When interstitial H in wurtzite GaN in P63mc (charge -1, no free-carrier scattering, 1e20 defects/cm³, averaged over directions) is calculated with PBEsol (partly with r2SCAN force constants) + T-matrix and Boltzmann transport (remark: the same calculation in r2SCAN missed its lab check on dopants that give free carriers; the defect's scattering is probably a little low), the lattice thermal conductivity at 300 K with a boundary scattering length of 20 nm is 17.6 W m-1 K-1, the lattice thermal conductivity at 300 K with a boundary scattering length of 100 nm is 42.7 W m-1 K-1 and the lattice thermal conductivity at 300 K with a boundary scattering length of 1000 nm is 88.2 W m-1 K-1. When W substituting for Al (WAl) in alpha-Al2O3 (neutral, 3 unpaired electrons, averaged over directions) is calculated with PBEsol (partly with r2SCAN force constants) + T-matrix and Boltzmann transport (remark: the same calculation in r2SCAN missed its lab check; leaves out scattering by the defect's spin or reorientation; may not be converged in the phonon mesh), the κL at 300 K with 1 × 10¹⁷ defects/cm³ is 36.4 W m-1 K-1, the κL at 300 K with 1 × 10¹⁸ defects/cm³ is 36.1 W m-1 K-1, the lattice thermal conductivity (LTC) with 1 × 10^19 defects/cm^3 at T = 300 K is 33.5 W m-1 K-1, the phonon thermal conductivity at 300 K and a defect density of 1 × 10²⁰ cm⁻³ is 24.0 W m-1 K-1 and the κ_lat(300 K) at a defect concentration of 1×10²¹ cm⁻³ is 10.4 W m-1 K-1. When C substituting for B (CB) in zincblende BAs (charge +1, no free-carrier scattering) is calculated with HSE06 (partly with r2SCAN force constants) + T-matrix and Boltzmann transport (remark: the same calculation in r2SCAN missed its lab check on dopants that give free carriers), the κL at 300 K with 1 × 10¹⁷ defects/cm³ is 1620 W m-1 K-1, the κL at 300 K with 1 × 10¹⁸ defects/cm³ is 1600 W m-1 K-1, the lattice thermal conductivity (LTC) with 1 × 10^19 defects/cm^3 at T = 300 K is 1430 W m-1 K-1, the phonon thermal conductivity at 300 K and a defect density of 1 × 10²⁰ cm⁻³ is 760 W m-1 K-1 and the κ_lat(300 K) at a defect concentration of 1×10²¹ cm⁻³ is 239 W m-1 K-1. We ran PBEsol (partly with r2SCAN force constants) + T-matrix and Boltzmann transport on F on O's site in MgO in Fm-3m (charge +1, no free-carrier scattering, 1e20 defects/cm³) (remark: the same calculation in r2SCAN missed its lab check on dopants that give free carriers) and found that its phonon thermal conductivity at 300 K with the defect's mass mismatch but unchanged force constants is 54.0 W m-1 K-1.